{"compound": "clean α-Al₂O₃(0001) surface", "system": "C atom (bonded to 2 H, N and C; one of 2 alike) of intact adsorbed HNEt2, θ = 0.73 nm⁻²", "method": "r²SCAN on r²SCAN+rVV10 geometries", "net Bader charge of the carbon atom in the ground state [e]": 0.32, "C Bader charge (core-hole state, incl. hole charge) [e]": -0.77, "extra electrons in the adsorbate's Bader volumes with the core hole relative to the ground state (overestimate of charge transfer)": 0.08, "initial-state C 1s CLS range over like atoms (max − min) [eV]": 0.05}
{"compound": "(101) face of alpha-cristobalite SiO₂ with 2.4 O-bound trimethylsilyl groups and 2.4 OH groups per square nanometre", "system": "C atom (in C5H5F3O2; bonded to 2 C and O) of reacted trifluoroacetylacetone (enol) (turned into C6H8F3O2 (with CH3 from the slab, on Si)), θ = 0.61 nm⁻²", "method": "r²SCAN on r²SCAN+rVV10 geometries", "remark": "one of several forms of this termination; other products may be lower", "net Bader charge of the carbon atom in the ground state [e]": 0.55, "C Bader charge (core-hole state, incl. hole charge) [e]": -0.60, "extra electrons in the adsorbate's Bader volumes with the core hole relative to the ground state (overestimate of charge transfer)": 0.18}
{"compound": "bare Cu(111)", "system": "C atom (in C10H10La; bonded to H, 2 C and La; one of 10 alike) of reacted LaCp3 (split into C10H10La (on Cu) and C5H5 (on Cu)), coverage 1.14 per nm²", "method": "r²SCAN on r²SCAN+rVV10 geometries", "remark": "other products may be lower", "net Bader charge of the carbon atom in the ground state [e]": -0.18, "initial-state C 1s CLS range over like atoms (max − min) [eV]": 0.12}
{"compound": "TiN(100) (clean surface)", "system": "C atom (in CH3; bonded to 3 H, and to Ti of the surface) of the adsorbed product of the step GaMe3 → GaMe2* + Me*, θ = 0.86 nm⁻²", "method": "r²SCAN on r²SCAN+rVV10 geometries", "remark": "the program warned about the relaxation's electronic state; the product may have lower forms", "net Bader charge of the carbon atom in the ground state [e]": -0.41, "C Bader charge (core-hole state, incl. hole charge) [e]": -1.21, "extra electrons in the adsorbate's Bader volumes with the core hole relative to the ground state (overestimate of charge transfer)": 0.53}
{"compound": "Ir(111)-(2×2) with 0.25 ML of O in fcc sites", "system": "C atom (in C3CoNO4; bonded to O, and to O and Ir of the surface) of reacted Co(CO)3(NO) (split into C2CoNO3 (on Ir) and CO (on Ir and O)), θ = 0.98 nm⁻²", "method": "r²SCAN on r²SCAN+rVV10 geometries", "remark": "other products may be lower", "net Bader charge of the carbon atom in the ground state [e]": 1.49, "C Bader charge (core-hole state, incl. hole charge) [e]": 0.47, "extra electrons in the adsorbate's Bader volumes with the core hole relative to the ground state (overestimate of charge transfer)": 1.53}
{"compound": "HfO₂(-111) (monoclinic, hydroxylated, 2.3 terminal OH + 2.3 bridging OH + 2.3 H₂O per nm²)", "system": "C atom (in C5HF6O2; bonded to O and 2 C; one of 2 alike) of reacted hexafluoroacetylacetone (enol) (split into C5HF6O2 (on Hf) and H (on O)), θ = 0.76 nm⁻²", "method": "r²SCAN on r²SCAN+rVV10 geometries", "remark": "other products may be lower; less sure, as electrons probably drifted into a level that the hole pulls down", "C Bader charge (core-hole state, incl. hole charge) [e]": -0.21, "extra electrons in the adsorbate's Bader volumes with the core hole relative to the ground state (overestimate of charge transfer)": 0.21}
{"compound": "(0001) surface of β-Si₃N₄ with OH and NH coverages of 6.0 and 6.0 nm⁻²", "system": "C atom (bonded to 2 H, C and Al; C-C 1.53 Å, C-Al 2.00 Å) of intact adsorbed AlEt3, θ = 0.67 nm⁻²", "method": "r²SCAN on r²SCAN+rVV10 geometries", "remark": "the surface is metastable, as it has a lower form", "net Bader charge of the carbon atom in the ground state [e]": -0.52, "C Bader charge (core-hole state, incl. hole charge) [e]": -1.27, "extra electrons in the adsorbate's Bader volumes with the core hole relative to the ground state (overestimate of charge transfer)": 0.08}
{"compound": "OH-terminated m-ZrO₂(-111) (4.5 bridging OH nm⁻²)", "system": "C atom (bonded to 3 H and O; one of 3 alike) of intact adsorbed Si(nPr)(OMe)3, θ = 0.75 nm⁻²", "method": "r²SCAN on r²SCAN+rVV10 geometries", "remark": "a bond of the surface opens", "net Bader charge of the carbon atom in the ground state [e]": 0.50, "C Bader charge (core-hole state, incl. hole charge) [e]": -0.57, "extra electrons in the adsorbate's Bader volumes with the core hole relative to the ground state (overestimate of charge transfer)": 0.13, "initial-state C 1s CLS range over like atoms (max − min) [eV]": 0.35}
{"compound": "O-precovered Ru(0001) (0.25 ML, hcp sites, 2×2)", "system": "C atom (bonded to O and 2 C; one of 2 alike) of intact adsorbed 2,2,6,6-tetramethyl-3,5-heptanedione (enol), θ = 0.57 nm⁻²", "method": "r²SCAN on r²SCAN+rVV10 geometries", "net Bader charge of the carbon atom in the ground state [e]": 0.80, "C Bader charge (core-hole state, incl. hole charge) [e]": -0.37, "extra electrons in the adsorbate's Bader volumes with the core hole relative to the ground state (overestimate of charge transfer)": 0.97}
{"compound": "4H-SiC", "space_group": "P63mc", "system": "Hg on Si's site, 4H polytype, charge -2, on the Si site with 4 C at 1.89 to 1.90 Å", "method": "r2SCAN", "C Bader charge averaged over 4 atoms located 2.2 Å from the center of the defect [e]": -2.47, "Si Bader charge averaged over 11 atoms located 3.1 Å from the center of the defect [e]": 2.75}
{"compound": "bare Co(0001)", "system": "C atom (in C2H6N; bonded to 3 H and N; one of 2 alike) of the adsorbed product of the step Ti(NMe2)4 → Ti(NMe2)3* + NMe2*, coverage 1.19 per nm²", "method": "r²SCAN on r²SCAN+rVV10 geometries", "remark": "the product may have lower forms", "net Bader charge of the carbon atom in the ground state [e]": 0.36, "C Bader charge (core-hole state, incl. hole charge) [e]": -0.74, "extra electrons in the adsorbate's Bader volumes with the core hole relative to the ground state (overestimate of charge transfer)": 0.61, "initial-state C 1s CLS range over like atoms (max − min) [eV]": 0.30}
{"compound": "AlN(0001) with 3/4 ML of F (1 ML = one per top-layer Al atom)", "system": "C atom (bonded to N and Al of the surface) of reacted CF2 (split into C (on Al and N) and 2 × F (on Al)), θ = 1.00 nm⁻²", "method": "r²SCAN on r²SCAN+rVV10 geometries", "remark": "the slab has an unscreened polarization field; other products may be lower", "net Bader charge of the carbon atom in the ground state [e]": 0.68}